## GaIr4Y2Ge3 (P-4m2), neutral yttrium monovacancy, relative to the pure elements, supercell of 30 atoms
r2SCAN+SOC results
remark: doubtful: it includes the strain energy of another functional's geometry
formation energy: 4.48 eV

## Bi2MnMgS4Cl2 (C2/m), neutral chlorine interstitial, relative to the pure elements, supercell of 30 atoms
hybrid DFT (HSE06) results
remark: not the ground state; doubtful: it includes the strain energy of another functional's geometry
formation energy: 1.67 eV

## Pt13Co3 (Amm2), neutral platinum-on-cobalt antisite (next to 2 Co and 10 Pt), Co-rich limit, 32-atom supercell
DFT (r2SCAN) results
formation energy: 0.32 eV

## Ga6PAs5 (C2), neutral interstitial copper atom, relative to the pure elements, supercell of 36 atoms
vdW-DF3-opt1 results
remark: doubtful: it includes the strain energy of another functional's geometry
formation energy: 2.05 eV

## ZrLaN2 (R-3m), neutral interstitial carbon atom, relative to the pure elements, supercell of 28 atoms
DFT (r2SCAN) results
formation energy: 3.16 eV

## Al3PtLa2 (R-3m), neutral platinum monovacancy, relative to the pure elements, supercell of 24 atoms
DFT (r2SCAN) results
formation energy: 3.04 eV

## AlNi2V (P4/mmm), neutral vanadium-on-nickel antisite, relative to the pure elements, supercell of 32 atoms
DFT-PBEsol results
formation energy: 0.90 eV

## Sc2Pt3Al (R-3m), neutral Sc-on-Al antisite, 24-atom cell, from the pure elements
DFT-PBEsol results
formation energy: 0.68 eV

## ZnY6GeN8 (P-42m), neutral germanium interstitial, relative to the pure elements, supercell of 32 atoms
PET-OMat-S (machine-learned potential) results
formation energy: 0.23 eV

## HfNbTe4 (P-3m1), neutral Hf-on-Nb antisite, 24-atom cell, from the pure elements
DFT (LDA) results
remark: doubtful: it includes the strain energy of another functional's geometry
formation energy: -1.31 eV

## Ga6PSb5 (Pm), neutral gallium monovacancy (site 2 of 6), relative to the pure elements, supercell of 24 atoms
PET-OMat-S (machine-learned potential) results
formation energy: 2.24 eV

## ZrTaS4 (P2/m), neutral tantalum interstitial, relative to the pure elements, supercell of 24 atoms
rVV10 results
formation energy: 0.03 eV

## MgCdZn5O7 (R3m), neutral Cu interstitial, 42-atom cell, from the pure elements
hybrid DFT (HSE06) results
remark: doubtful: it includes the strain energy of another functional's geometry
formation energy: 2.80 eV

## Al3Ga3N4P2 (P3m1), neutral gallium-on-phosphorus antisite (site 1 of 2), relative to the pure elements, supercell of 36 atoms
DFT (r2SCAN) results
formation energy: 1.89 eV

## cubic FeCsF3, neutral cesium monovacancy, relative to the pure elements, supercell of 35 atoms
DFT (r2SCAN) results
remark: doubtful: the cells may differ in a second way, such as a distortion that only some of them made, so their differences needn't come from the stated change
formation energy: 1.50 eV

## Cr2CaB6 (Immm), neutral chromium monovacancy, relative to the pure elements, supercell of 27 atoms
DFT-PBEsol results
formation energy: 3.36 eV

## TiCoAl5 (P4/mmm), neutral Co-on-Al antisite (11-fold site), 28-atom cell, from the pure elements
hybrid DFT (HSE06) results
remark: doubtful: it includes the strain energy of another functional's geometry
formation energy: 1.25 eV

## NbTa2HfN4 (P3m1), neutral tantalum monovacancy (site 2 of 2), relative to the pure elements, supercell of 32 atoms
hybrid DFT (HSE06) results
remark: doubtful: it includes the strain energy of another functional's geometry
formation energy: 2.53 eV

## Zn3RuLa2 (R-3m), neutral lanthanum monovacancy, relative to the pure elements, supercell of 24 atoms
r2SCAN-L results
remark: doubtful: it includes the strain energy of another functional's geometry
formation energy: 0.73 eV

## Sc4RuAg3 (P4/mmm), neutral Sc vacancy (13-fold site), 32-atom cell, from the pure elements
DFT-PBEsol results
formation energy: 3.32 eV

## SnZn4Au3Ca2 (P-4m2), neutral calcium monovacancy, relative to the pure elements, supercell of 30 atoms
PET-OMAD-S (machine-learned potential) results
formation energy: 2.99 eV

## Ni9Nb2La (C2/m), neutral nickel monovacancy (10-fold site), relative to the pure elements, supercell of 36 atoms
vdW-DF results
remark: doubtful: it includes the strain energy of another functional's geometry
formation energy: 1.31 eV

## TlBa2PCl2 (P-6m2), neutral chlorine-on-phosphorus antisite, relative to the pure elements, supercell of 24 atoms
DFT-PBEsol results
formation energy: -2.91 eV

## PtSeTe (P3m1), neutral tellurium-on-platinum antisite (site 5 of 5), relative to the pure elements, supercell of 45 atoms
DFT (r2SCAN) results
remark: doubtful: it includes the strain energy of another functional's geometry
formation energy: 2.01 eV